compound  case  method  remark  result
amorphous In-Ga-Zn oxide (In:Ga:Zn = 1:1:4)  Zn atom (bonded to 5 O; 3.22 Å from the defect) at an O vacancy holding one H (charge -1; as H on metal; the missing O was bonded to 2 Ga and 1 Zn; nearest metals Ga at 1.8 Å, Zn at 1.9 Å, Ga at 2.7 Å, Ga at 3.1 Å and Ga at 3.4 Å)  HSE06 on r²SCAN geometries  such values missed their lab check; a learned potential made the glass; it may ionize in a larger cell; metals trap two of the electrons, and in HSE06 such forms are almost never as stable as charge +1  electric quadrupole interaction constant C_Q(⁶⁷Zn) 7.6 MHz
In-Ga-Zn oxide (amorphous, 1:3:2 metal atomic ratio)  Zn atom (bonded to 4 O at 1.94 to 2.05 Å), pristine, quenched model 4  r2SCAN meta-GGA  such values missed their lab check; a learned potential made the glass; the sign means little, as η is near 1  electric quadrupole interaction constant C_Q(⁶⁷Zn) 7.4 MHz; η$_Q$ 0.96